First-principles data

r²SCAN gives the Ti2W2C3 (31-1) surface (C2/m) a γ_surf of 1.99 J m-2.